Simulation summary

formula & case & method & remark & result \\
\hline
CH3NHC adsorbed on Ru(0001) & - & r2SCAN+rVV10//rev-vdW-DF2 & the same calculation in rev-vdW-DF2 missed its lab check & formation energy (gas-phase references: CH4, NH3, H2) 1.28 eV \\
cyclo[CH2CH2CH2CH2CH] adsorbed on Mo(321) & - & r2SCAN+rVV10//rev-vdW-DF2 & the same calculation in rev-vdW-DF2 missed its lab check & formation energy w.r.t. CH4(g) + H2(g) 2.85 eV \\
N occupying the oxygen site in a-InGaZnO4 & O position with an original first shell of Ga at 1.89 Å, Zn at 1.95 Å and In at 2.12 Å, EC − EF = 0, w.r.t. ½N2 and ½O2 & HSE06 hybrid DFT & a learned potential made the glass; not checked against measurements, and a related check on crystals missed; one site in one model & charged-state formation energy (q = -1) 3.83 eV \\